DFT results

Within DFT (PBEsol), a Co₄PtNi₂(11-20) slab [R3m, no. 160] (6.4 Å thick film) (remark: doubtful: the cell isn't fully relaxed) is found to have a net magnetic moment μ of 1.3 μB/atom.
Within hybrid DFT (HSE06), Gd₂Co₂B₃C [P1, no. 1] is found to have a net magnetic moment μ of 2.1 μB/atom.